{"compound": "MgO", "space_group": "Fm-3m", "system": "Sc on Mg's site next to a vacancy of O, charge 0, spin 1/2, about C2v symmetry, nucleus: O with 6 Mg at 2.09 to 2.13 Å, 3.61 Å from the atom with the most spin, mean of 4 alike", "method": "PBEsol on HSE06 geometries", "¹⁷O A_iso [MHz]": -14.2, "¹⁷O anisotropic HFCC A_aniso (A∥ = A_iso + 2A_aniso) [MHz]": -1.32, "eQV_zz/h at the ¹⁷O nucleus [MHz]": -0.09, "Voronoi spin population of the atom [electrons]": 0.011}
{"compound": "monoclinic HfO₂", "system": "Sn-Ti pair (Sn_Hf–Ti_Hf), charge +1, spin 1/2, about C1 symmetry, nucleus: O with 3 Hf at 2.15 to 2.24 Å and 1 Ti at 2.24 Å, 2.83 Å from the atom with the most spin", "method": "r²SCAN on HSE06 geometries", "remark": "in a test radical the isotropic part was over 25% off the all-electron value", "¹⁷O A_iso [MHz]": -3.73, "¹⁷O anisotropic HFCC A_aniso (A∥ = A_iso + 2A_aniso) [MHz]": -3.76}